According to DFT (r2SCAN), MgIr<sub>3</sub> (space group Cmmm) has a real part of the dielectric function at 633 nm of -21 and an imaginary permittivity ε″ at 633 nm of 25. According to DFT (r2SCAN), Rh<sub>2</sub>IrAu (space group P4/mmm) has a real part of the dielectric function at 633 nm of -26 and an imaginary permittivity ε″ at 633 nm of 30. At the DFT (r2SCAN) level, Y<sub>2</sub>Ni<sub>3</sub>PtAs<sub>4</sub> (space group P-4m2) shows a real part of the dielectric function at 633 nm of 0.64 and an imaginary permittivity ε″ at 633 nm of 17. According to DFT (r2SCAN), Sc3Ag4Si4 (space group Immm) has a real part of the dielectric function at 633 nm of 8.5 and an imaginary permittivity ε″ at 633 nm of 24. According to DFT (r2SCAN), Sc<sub>6</sub>Pd<sub>5</sub>Si (space group Cmmm) has a real part of the dielectric function at 633 nm of -4.3 and an imaginary permittivity ε″ at 633 nm of 7.6. According to DFT (r2SCAN), LaCu<sub>2</sub>Zn<sub>9</sub> (space group I4<sub>1</sub>/amd) has a real part of the dielectric function at 633 nm of -8.7 and an imaginary permittivity ε″ at 633 nm of 32. At the DFT (r2SCAN) level, CeAuIn (space group P-62m) shows a real part of the dielectric function at 633 nm of -4.5 and an imaginary permittivity ε″ at 633 nm of 23. At the DFT (r2SCAN) level, Y<sub>3</sub>Mg<sub>2</sub>RhIr<sub>2</sub>Sn (space group Amm2) shows a real part of the dielectric function at 633 nm of -0.62 and an imaginary permittivity ε″ at 633 nm of 17.